## SrPdF4(112) (I4/mcm, #140), outermost layer F, subsurface 2 F
r2SCAN results
surface energy σ: 0.73 J/m^2